Computed values

With r2SCAN+rVV10, we obtain for PrScO$_3$ with the perovskite structure (orthorhombic Pnma, zero stress) (remark: not checked against measurements) a ⟨Pr–X⟩ bond length of 2.489 Å, a shortest Pr bond length of 2.361 Å, an effective coordination number of Pr of 6.6, a largest praseodymium shift from the ideal position of 0.32 Å, a ⟨Sc–X⟩ bond length of 2.098 Å and a shortest Sc bond length of 2.089 Å.